r²SCAN gives (100) cleavage of BaO3Zr (Pm-3m) (cubic perovskite structure, cut between atomic planes 2.10 Å apart, with Zr and O outermost on one side and Ba and O on the other) (remark: not checked against measurements) a peak tensile stress in unrelaxed cleavage of 18.3 GPa and an opening displacement at peak traction of 0.45 Å.